DFT results

| compound | space group | functional | remark | result |
|---|---|---|---|---|
| Cd2PbHgSTe3 | Pm | PBEsol | - | bulk elastic modulus 40 GPa |
| rhombohedral TaLaCa$_2$O$_6$ | R$\bar{3}$ | r2SCAN+rVV10 | - | directionally averaged hole effective mass (harmonic mean) 2.813 m_e |
| PbSi3CGe3 | Pmm2 | r²SCAN | without LO-TO splitting | ω$_{max}$(Γ) 749 cm⁻¹ |
| Ba3SrMg2As4 | Cm | r²SCAN | - | directionally averaged hole effective mass (harmonic mean) 0.489 m_e; max. Γ phonon freq. (computed cell) 264.2 cm⁻¹; formation energy referenced to the Cmc21 phases of Ba$_2$MgAs$_2$ and Sr$_2$MgAs$_2$ -7.943 meV atom⁻¹ |